DFT results

1. TaP2 (space group C2/m): PBEsol computed bandgap energy 0.00 eV
2. rocksalt titanium monocarbide(001) surface, 6.5 Å film: MACE-MPA-0 (machine-learned potential) surface formation energy 2.25 J/m^2 [experimental value: TiC (Fm-3m): mean surface energy = 1.19 J/m² (polycrystal)]
3. GaAl4P5 (space group Imm2), neutral P vacancy (next to 3 Al and 1 Ga), 30-atom cell: r2SCAN+D3(BJ)-ATM M_tot per cell 1 μB, largest atomic spin magnetic moment 0.090 μB
4. orthorhombic vanadium tungsten silicide VWSi₄(010) surface (space group No. 65), 15.6 Å film: r2SCAN work function Φ 4.41 eV